First-principles data

compound  system  theory  result
intermediate in the aqueous cleavage of the Si-O bond of Si(OSiH3)2(SiH3)-OSiH3 (a cluster model of silicon's native oxide) by OH⁻  3 further explicit waters, etchant at 1 mol/L, associative path; at this point: adduct  B3LYP-D4/C-PCM  Si-O distance (bond to the leaving group) 1.814 Å
second transition state in the aqueous cleavage of the Si-O bond of Si(CH3)(OH)2-OSi(OH)3 (a cluster model of a low-k organosilicate) by HF  3 further explicit waters, etchant at 1 mol/L, associative path; at this point: Si-O breaks and H transfer  B3LYP-D4/C-PCM  Si-O distance (bond to the leaving group) 1.879 Å; magnitude of the imaginary frequency 298 cm-1
second transition state in the aqueous cleavage of the Si-O bond of Si(CH3)2(OH)-OSi(OH)3 (a cluster model of a low-k organosilicate) by acid hydrolysis with H3O⁺  3 further explicit waters, etchant at 1 mol/L, associative path; at this point: Si-O breaks  B3LYP-D4/C-PCM  Si-O distance (bond to the leaving group) 2.239 Å; magnitude of the imaginary frequency 79 cm-1
second saddle point along the reaction path for Si–O bond rupture by NH3 in water-solvated Si(OSiH3)3-OH (cluster model for SiO2)  3 further explicit waters, etchant at 1 mol/L, associative path; at this point: Si-O forms  B3LYP-D4/C-PCM  Si-O distance (bond to the leaving group) 1.718 Å; magnitude of the imaginary frequency 72 cm-1; Si-O distance (forming bond) 2.460 Å; angle between the forming bond and the bond to the leaving group 80 degrees
fourth transition state in the aqueous cleavage of the Si-O bond of Si(OH)F2-OSiH3 (a cluster model of SiO2) by F⁻  3 further explicit waters, etchant at 1 mol/L, associative path; at this point: Si-O breaks  B3LYP-D4/C-PCM  Si-O distance (bond to the leaving group) 2.345 Å; magnitude of the imaginary frequency 78 cm-1
aqueous Si(OSi(OH)3)F2-OSi(OH)3  dash indicates the target bond, before onset of attack  B3LYP-D4/C-PCM  Si-O distance (bond to the leaving group) 1.601 Å
second saddle point along the reaction path for Si–O bond rupture by HF in water-solvated Si(OH)3-OSi(OSiH3)3 (cluster model for SiO2)  3 further explicit waters, etchant at 1 mol/L, associative path; at this point: H transfer  B3LYP-D4/C-PCM  Si-O distance (bond to the leaving group) 1.670 Å; magnitude of the imaginary frequency 424 cm-1
first transition state in the aqueous cleavage of the Si-O bond of Si(OH)3-OSiH3 (a cluster model of SiO2) by acid hydrolysis with H3O⁺  1 further explicit water, etchant at 1 mol/L, associative path; at this point: Si-O forms and H transfer  B3LYP-D4/C-PCM  Si-O distance (bond to the leaving group) 1.757 Å; magnitude of the imaginary frequency 416 cm-1; Si-O distance (forming bond) 2.113 Å; angle between the forming bond and the bond to the leaving group 178 degrees
the gas-phase reaction Si(CH3)3(OCH3) + Si(NH2)(OSiH3)3 → Si(CH3)3(NHSi(OSiH3)3) + CH3OH  second reactant: a molecular model of an amino group on oxide; surface modeled: silicon oxynitride  ωB97X-D3(BJ)  Si-O distance (reacting bond in the first reactant) 1.66 Å; Si-O Mayer bond order (reacting bond in the first reactant) 1.12; Hirshfeld charge on the Si in the first reactant 0.43 e; H-N distance (reacting bond in the second reactant) 1.01 Å; H-N Mayer bond order (reacting bond in the second reactant) 0.93
third intermediate in the aqueous cleavage of the Si-O bond of SiF3-OSi(CH3)3 (a cluster model of a silylated oxide or low-k film) by F⁻  3 further explicit waters, etchant at 1 mol/L, associative path; at this point: adduct  B3LYP-D4/C-PCM  Si-O distance (bond to the leaving group) 1.941 Å
second intermediate in the aqueous cleavage of the Si-O bond of Si(OSiH3)2F-OSiH3 (a cluster model of SiO2) by water (helped by H3PO4)  3 further explicit waters, etchant at 1 mol/L, associative path; at this point: adduct  B3LYP-D4/C-PCM  Si-O distance (bond to the leaving group) 1.661 Å
first transition state in the aqueous cleavage of the Si-O bond of Si(OH)2-O in the ring Si(OH)2O(SiH2O)2 (a cluster model of strained SiO2) by F⁻  3 further explicit waters, etchant at 1 mol/L, associative path; at this point: Si-F forms  B3LYP-D4/C-PCM  Si-O distance (bond to the leaving group) 1.647 Å; magnitude of the imaginary frequency 151 cm-1; Si-F distance (forming bond) 2.239 Å; angle between the forming bond and the bond to the leaving group 81 degrees
the first transition state in the aqueous cleavage of the Si-O bond of Si(OH)F2-OSiH3 (a cluster model of SiO2) by water (helped by NH4⁺)  3 further explicit waters, etchant at 1 mol/L, associative path; at this point: Si-O forms  B3LYP-D4/C-PCM  Si-O distance (bond to the leaving group) 1.620 Å; magnitude of the imaginary frequency 118 cm-1; Si-O distance (forming bond) 2.189 Å; angle between the forming bond and the bond to the leaving group 84 degrees
second transition state for Si–O bond cleavage by aqueous F⁻ in the SiO2 cluster model Si(OSiH3)2(OCH3)-OSiH3  3 further explicit waters, etchant at 1 mol/L, associative path; at this point: Si-O breaks  B3LYP-D4/C-PCM  Si-O distance (bond to the leaving group) 2.461 Å; magnitude of the imaginary frequency 138 cm-1
second transition state in the aqueous cleavage of the Si-O bond of Si(OH)3-OSiH3 (a cluster model of SiO2) by F⁻ with NH4⁺  3 further explicit waters, etchant at 1 mol/L, its parts already together, associative path; at this point: Si-O breaks  B3LYP-D4/C-PCM  Si-O distance (bond to the leaving group) 2.348 Å; magnitude of the imaginary frequency 129 cm-1
first intermediate in the aqueous cleavage of the Si-O bond of Si(OPO(OH)2)(OSiH3)2-OSiH3 (a cluster model of SiO2) by water  3 further explicit waters, in pure water, associative path; at this point: adduct  B3LYP-D4/C-PCM  Si-O distance (bond to the leaving group) 1.719 Å
1st intermediate of Si-O cleavage by aq. OH⁻ (SiF3-OSiH3, cluster model for SiO2)  3 further explicit waters, etchant at 1 mol/L, associative path; at this point: adduct  B3LYP-D4/C-PCM  Si-O distance (bond to the leaving group) 1.681 Å
first transition state in the aqueous cleavage of the Si-O bond of Si(OH)2-O in the ring Si(OH)2O(Si(OH)2O)2 (a cluster model of strained SiO2) by HF2⁻  3 further explicit waters, etchant at 1 mol/L, associative path; at this point: Si-F forms  B3LYP-D4/C-PCM  Si-O distance (bond to the leaving group) 1.669 Å; magnitude of the imaginary frequency 157 cm-1; Si-F distance (forming bond) 2.297 Å; angle between the forming bond and the bond to the leaving group 175 degrees
second intermediate in the aqueous cleavage of the Si-O bond of Si(OH)3-OAl(OH)3⁻ (a cluster model of a silicate of Al) by acid hydrolysis with H3O⁺  3 further explicit waters, etchant at 1 mol/L, associative path; at this point: adduct  B3LYP-D4/C-PCM  Si-O distance (bond to the leaving group) 1.860 Å
the intermediate in the aqueous cleavage of the Si-O bond of Si(OH)3-OCH3 (a cluster model of deposited SiO2) by OH⁻  3 further explicit waters, etchant at 1 mol/L, associative path; at this point: adduct  B3LYP-D4/C-PCM  Si-O distance (bond to the leaving group) 1.800 Å
the first intermediate in the aqueous cleavage of the Si-O bond of SiF3-OSi(OH)3 (a cluster model of SiO2) by water (helped by NH3)  3 further explicit waters, etchant at 1 mol/L, associative path; at this point: adduct  B3LYP-D4/C-PCM  Si-O distance (bond to the leaving group) 1.619 Å
intermediate in the aqueous cleavage of the Si-O bond of SiH3-OSiH3 (a cluster model of hydrogen silsesquioxane) by F⁻  3 further explicit waters, etchant at 1 mol/L, associative path; at this point: adduct  B3LYP-D4/C-PCM  Si-O distance (bond to the leaving group) 1.826 Å; Si-F distance (new bond) 1.822 Å; angle between the new bond and the bond to the leaving group 178 degrees
the third transition state in the aqueous cleavage of the Si-O bond of SiF3-OAs(OH)2 (a cluster model of arsenic-doped oxide) by water (helped by H3PO4)  3 further explicit waters, etchant at 1 mol/L, associative path; at this point: H transfer  B3LYP-D4/C-PCM  Si-O distance (bond to the leaving group) 1.778 Å; magnitude of the imaginary frequency 637 cm-1
third transition state in the aqueous cleavage of the Si-O bond of Si(OH)3-OB(OH)2 (a cluster model of borosilicate glass) by water (helped by H3PO4)  3 further explicit waters, etchant at 1 mol/L, associative path; at this point: Si-O breaks and H transfer  B3LYP-D4/C-PCM  Si-O distance (bond to the leaving group) 1.919 Å; magnitude of the imaginary frequency 538 cm-1
transition state in the aqueous cleavage of the Si-O bond of Si(CH3)2(OH)-OSi(OH)3 (a cluster model of a low-k organosilicate) by H3PO4  3 further explicit waters, etchant at 1 mol/L, direct path with no adduct; at this point: Si-O forms, Si-O breaks and 2 H transfers  B3LYP-D4/C-PCM  Si-O distance (bond to the leaving group) 1.910 Å; magnitude of the imaginary frequency 515 cm-1; Si-O distance (forming bond) 1.945 Å; angle between the forming bond and the bond to the leaving group 173 degrees
third transition state in the aqueous cleavage of the Si-O bond of Si(OSiH3)F2-OSiH3 (a cluster model of SiO2) by water (helped by acetic acid)  3 further explicit waters, etchant at 1 mol/L, associative path; at this point: H transfer  B3LYP-D4/C-PCM  Si-O distance (bond to the leaving group) 1.831 Å; magnitude of the imaginary frequency 484 cm-1
intermediate in the aqueous cleavage of the Si-O bond of Si(OH)3-OSi(OH)3 (a cluster model of SiO2) by HO2⁻ (keeping its O-O bond)  3 further explicit waters, etchant at 1 mol/L, associative path; at this point: adduct  B3LYP-D4/C-PCM  Si-O distance (bond to the leaving group) 1.683 Å
product complex of the gas-phase reaction Si(OCH3)3(CH2CH2CH3) + Si(OH)(NH2)3 → Si(NH2)3(OSi(OCH3)2(CH2CH2CH3)) + CH3OH  singlet; second reactant: a molecular model of a silanol on nitride; surface modeled: silicon nitride  ωB97X-D3(BJ)  Si-O distance (bond that the reaction breaks) 4.28 Å; Si-O Mayer bond order (bond that the reaction breaks) 0.00; H-O distance (bond that the reaction breaks) 3.45 Å; H-O Mayer bond order (bond that the reaction breaks) 0.00; Si-O distance (bond that the reaction forms) 1.62 Å; Si-O Mayer bond order (bond that the reaction forms) 1.17
the second transition state in the aqueous cleavage of the Si-O bond of Si(OH)3-OAl(OH)2(H2O) (a cluster model of a silicate of Al) by water  3 further explicit waters, in pure water, associative path; at this point: 2 H transfers  B3LYP-D4/C-PCM  Si-O distance (bond to the leaving group) 1.912 Å; magnitude of the imaginary frequency 284 cm-1
the intermediate in the aqueous cleavage of the Si-O bond of Si(OSiH3)(OH)2-OSiH3 (a cluster model of SiO2) by HCl  3 further explicit waters, etchant at 1 mol/L, its parts already together, associative path; at this point: adduct  B3LYP-D4/C-PCM  Si-O distance (bond to the leaving group) 1.865 Å; Si-Cl distance (new bond) 2.291 Å; angle between the new bond and the bond to the leaving group 179 degrees
reactant complex of the gas-phase ligand exchange Cu(acac)2 + SiH2Cl2 → Cu(acac)Cl + SiH2ClOC(CH3)(CHC(CH3)(O))  doublet; acac: acetylacetonate  ωB97X-D3(BJ)  Si-O distance (bond that the reaction forms) 2.99 Å; Si-O Mayer bond order (bond that the reaction forms) 0.04
first intermediate in the aqueous cleavage of the Si-O bond of SiF3-OSi(CH3)3 (a cluster model of a silylated oxide or low-k film) by water (helped by H3PO4)  3 further explicit waters, etchant at 1 mol/L, associative path; at this point: adduct  B3LYP-D4/C-PCM  Si-O distance (bond to the leaving group) 1.624 Å